Within derived from AMSET without the carriers' screening of phonons (r²SCAN's bands fitted to HSE06's, with spin-orbit coupling), and from the phonons' Boltzmann equation (r²SCAN), CdZn4Se5 (I-4m2) is found to have a dimensionless figure of merit at 900 K, optimised over electron concentration, with the phonon thermal conductivity scaled from 300 K of 0.196. Within HSE06, Si<sub>2</sub>Se (Cmcm) is found to have a calculated lowest direct bandgap of 0.57 eV and a bandgap calculated with spin–orbit coupling (SOC) of 0.56 eV. Within HSE06 with independent particles, at long wavelengths, Bi<sub>6</sub>TiO<sub>8</sub>(PO<sub>4</sub>)<sub>2</sub> (C2) (wavelength: 589) is found to have a HSE06 independent-particle refractive index in the long-wavelength limit of 2.10 and a zero-frequency IPA birefringence from the HSE06 band structure of 0.056. Within a photodiode's simulation (drift-diffusion, with HSE06's gap and AMSET on r²SCAN's bands), ilmenite-type magnesium metastannate is found to have a bandwidth × quantum efficiency of 0.00 GHz. CdAlBiTe (R3m) was studied in r²SCAN's bands fitted to HSE06's (with spin-orbit coupling), where its energy gap E<sub>g</sub> of the band structure used, at the HSE06+SOC level equals 0.08 eV. TiPtZn<sub>2</sub> (Fm-3m) was studied in PBEsol, where its net spin moment equals 0.00 μB per atom. Within r2SCAN, TiGeSi (Cmcm) is found to have a calculated density of 5.42 g/cc, a cohesive energy (E<sub>coh</sub>) of 4.86 eV/atom and a density of states at the Fermi energy of 0.278 per eV per atom. ZnSb2O6 (P42/mnm) (temperature: 300) was studied in r2SCAN, where its c-axis lattice thermal conductivity at 300 K from the Boltzmann transport equation with r2SCAN equals 20.14 W/(m·K). Mg3Nb2O8 (C2/m) was studied in HSE06, where its calculated lowest direct bandgap equals 6.07 eV and its bandgap calculated with spin–orbit coupling (SOC) equals 5.93 eV. Within Boltzmann equation in r²SCAN+rVV10, La<sub>3</sub>ScS<sub>6</sub> (R-3) is found to have a Wigner coherence term as a fraction of the total lattice thermal conductivity at 300 K (r2SCAN, Boltzmann transport) of 7.75 %, a lattice thermal conductivity anisotropy ratio κ<sub>max</sub>/κ<sub>min</sub> at 300 K (BTE, r2SCAN) of 1.44, a minimum over directions of the lattice thermal conductivity κ<sub>l</sub> at 300 K from r2SCAN Boltzmann transport of 2.12 W/(m·K), a mean relative phonon linewidth at 300 K (BTE, r2SCAN) of 1.71 % and a direction-averaged lattice thermal conductivity κ<sub>L</sub> at 300 K from dispersion-corrected r2SCAN of 2.74 W/(m·K). Within r²SCAN+U, NiV<sub>2</sub>O<sub>6</sub> (nickel metavanadate) (C2/m) is found to have a G of 41 GPa and a Young's modulus E of 101 GPa. Within r2SCAN, Sm-type lithium is found to have a formation energy from the elements of 0.00 eV/atom. Within phonons alone in r²SCAN, at 300 K, Sc<sub>4</sub>GeS<sub>3</sub> (Cmmm) (spin-orbit: if heavy) is found to have a ρ<sub>ph</sub>(300 K) from r2SCAN with any SOC correction of 22.41 μΩ cm and an electron mean free path λ at 300 K (r2SCAN, with any SOC correction) of 7.2 nm. Within perturbation theory for the Raman spectrum (r²SCAN, on rev-vdW-DF2's modes), orthorhombic calcium fluoride is found to have an area of the most intense Raman band as a percentage of the total spectral area of 17 %. Within r²SCAN with spin-orbit coupling, CdAlSbTe (R3m) is found to have a coefficient of the k-linear term in the conduction-band-edge spin splitting calculated with r2SCAN of 0.15 eV Å, a Rashba-like share of the spin pattern at the bottom of the conduction band (r2SCAN meta-GGA) of 100 %, a r²SCAN single-axis weight of the spin polarisation at the bottom of the conduction band of 50 %, an overall single-axis fraction of the CBM spin texture (r2SCAN) of 50 % and a valley splitting energy at the top of the valence band with the r2SCAN meta-GGA of 0.000 meV. ScHfGe4 (Amm2) was studied in anisotropic Eliashberg theory in r²SCAN, where its superconducting transition temperature from anisotropic Eliashberg theory with the r2SCAN functional equals 0.0 K. The (21-30) surface of Sc2RuZn3 (P63/mmc) was studied in r2SCAN, where its specific surface energy equals 1.47 J/m2. Mg<sub>2</sub>TaAlB<sub>8</sub> (P6/mmm) was studied in r2SCAN, where its volume per atom equals 9.1 Å^3/atom. Within the bands' velocities (r²SCAN, with PBEsol's spin-orbit correction), TaV4Tc3 (Im-3m) (spin-orbit: if heavy) is found to have a plasma energy ħω_p (r2SCAN) of 5.73 eV. Within r2SCAN, the (011) surface of RbErZnSe3 (Cmcm) is found to have a specific surface energy of 0.41 J/m2. Within r2SCAN, WRh<sub>2</sub>Zn (Fm-3m) (remark: the magnetic order is undecided) is found to have a site magnetic moment (max.) of 0.32 μB, a magnetization of 0.21 T, a magnitude of the spin polarisation of the Fermi-level density of states of 24 % and an energy gain of the FM state over the most stable alternative spin configuration of 1 meV per magnetic atom. Within r2SCAN, Ti3CAs (Cmcm) is found to have a formation energy from the elements of -1.03 eV/atom. Within strained cells' levels (r²SCAN, without spin-orbit coupling), beta-bismuth arsenate is found to have a conduction-band deformation potential of 6.7 eV. Sc<sub>2</sub>In<sub>2</sub>S (R-3m) was studied in r2SCAN, where its intermediate principal plasma energy normalized to the largest equals 1, its fraction of incident solar radiation absorbed by a flat surface equals 41 %, its visible light transmission (VLT) at 10 nm film thickness equals 31 %, its plasmonic quality factor −ε<sub>1</sub>/ε<sub>2</sub> at 633 nm equals 0.31, its R(633 nm) equals 58 % and its reflectance difference between polarizations at 633 nm equals 9 points. Within r2SCAN, Zn<sub>2</sub>PtO<sub>4</sub> (Imma) is found to have a formation energy from the elements of -1.22 eV/atom. 8H-Ba<sub>2</sub>CrTaO<sub>6</sub> was studied in HSE06, where its calculated band gap equals 3.83 eV. Within r²SCAN+rVV10, Sn<sub>6</sub>S<sub>5</sub> (10-1) (C2/m) is found to have a specific surface energy of 0.34 J/m2. W2CuAl5 (P4/mmm) was studied in r2SCAN, where its formation energy from the elements equals -0.17 eV/atom. Within r2SCAN, NaMnAs (P4/nmm) is found to have a G of 28 GPa and a Young's modulus E of 69 GPa. Within r²SCAN+rVV10, Bi<sub>3</sub>GeS<sub>6</sub> (130) (Cmc2<sub>1</sub>) (remark: perhaps lowered by a distortion) is found to have a specific surface energy of 0.26 J/m2. Within r2SCAN, Ca<sub>4</sub>Al<sub>6</sub>CrO<sub>16</sub> (I-4) is found to have a calculated density of 2.62 g/cc, an energy above the lowest-energy combination of other phases of 22 meV/atom and a cohesive energy (E<sub>coh</sub>) of 6.05 eV/atom. Within phonons alone in r²SCAN, at 300 K, Y<sub>4</sub>AsS<sub>3</sub> (I4/mmm) is found to have an electron mean free path λ at 300 K (r2SCAN, with any SOC correction) of 6.3 nm and a ρ<sub>ph</sub>(300 K) from r2SCAN with any SOC correction of 21.51 μΩ cm.